Within DFT-HSE06, N on O's site in amorphous In-Ga-Zn oxide (In:Ga:Zn = 3:1:2) (Fermi level at the conduction band minimum, against ½N2 and ½O2) (remark: a learned potential made the glass; not checked against measurements, and a related check on crystals missed) is found to have a standard deviation of the defect formation energy across sites (q = +1) of 0.48 eV and a standard deviation of the defect formation energy across sites (q = -1) of 0.47 eV.

the removal of OH from gaseous IrF₂(OH) to leave IrF₂ was studied in r2SCAN-D4//ωB97X-D3(BJ) (remark: not checked against measurements), where its bond dissociation energy at 0 K equals 3.07 eV.